First-principles data

With ωB97M-V/SMD//B3LYP-D4, we obtain for the HOCl + GeH2(GeH3)2 reaction yielding HCl + GeH(OH)(GeH3)2 in water (undissociated molecules at 1 mol/L in pure water, no explicit solvent) (remark: checked against only a few measurements) a change in Gibbs energy on reaction at 25 °C of -266.3 kJ mol⁻¹ and a ΔrE (electronic) of -272.4 kJ mol⁻¹.

With DLPNO-CCSD(T)/CBS//B3LYP-D4 plus ωB97M-V/SMD solvation, we obtain for the aqueous-phase reaction between HCl and Sn(OH)3(OGa(OH)2(H2O)) producing Ga(OH)3(H2O) and SnCl(OH)3 (undissociated molecules at 1 mol/L in pure water, no explicit solvent) (remark: checked against only a few measurements) a change in Gibbs energy on reaction at 25 °C of -53.6 kJ mol⁻¹.

With DLPNO-CCSD(T)/CBS//B3LYP-D4 plus ωB97M-V/SMD solvation, we obtain for the aqueous-phase reaction between H2O and Sn(OH)3(OSi(OH)3) producing Si(OH)4 and Sn(OH)4 (undissociated molecules at 1 mol/L in pure water, no explicit solvent) (remark: checked against only a few measurements) a change in Gibbs energy on reaction at 25 °C of -5.3 kJ mol⁻¹.

With LC-ωPBE-D3(BJ)/SMD//B3LYP-D4, we obtain for the reaction H3PO4 + GaCl2(SbH2)(H2O) → P(O)(OH)2(OGaCl2(H2O)) + SbH3 in aqueous solution (undissociated molecules at 1 mol/L in pure water, no explicit solvent) (remark: checked against only a few measurements) a change in Gibbs energy on reaction at 25 °C of -25.8 kJ mol⁻¹.

With r2SCAN-D4/SMD//B3LYP-D4, we obtain for the HF + Si(OH)2(OSiH3)(CH2CH2CF3) reaction yielding SiH3(OH) + SiF(OH)2(CH2CH2CF3) in water (undissociated molecules at 1 mol/L in pure water, no explicit solvent) (remark: checked against only a few measurements; the continuum hydrates HF too weakly) a change in Gibbs energy on reaction at 25 °C of -33.3 kJ mol⁻¹.

With ωB97M-V/C-PCM//B3LYP-D4, we obtain for the H2O + GeH(SiH3)3 reaction yielding H2 + Ge(OH)(SiH3)3 in water (undissociated molecules at 1 mol/L in pure water, no explicit solvent) (remark: checked against only a few measurements) a change in Gibbs energy on reaction at 25 °C of 13.3 kJ mol⁻¹.

With ωB97M-V/SMD//B3LYP-D4, we obtain for the SiF2(NHSiH3)2 + H2O reaction yielding SiH3(NH2) + SiF2(OH)(NHSiH3) in water (undissociated molecules at 1 mol/L in pure water, no explicit solvent) (remark: checked against only a few measurements) a change in Gibbs energy on reaction at 25 °C of -32.8 kJ mol⁻¹ and a ΔrE (electronic) of -14.2 kJ mol⁻¹.

With PBE0-D3(BJ)/SMD//B3LYP-D4, we obtain for the H3PO4 + SiH2(OH)(OSiH3) reaction yielding P(O)(OH)2(OSiH2OH) + SiH3(OH) in water (undissociated molecules at 1 mol/L in pure water, no explicit solvent) (remark: checked against only a few measurements) a change in Gibbs energy on reaction at 25 °C of 10.6 kJ mol⁻¹.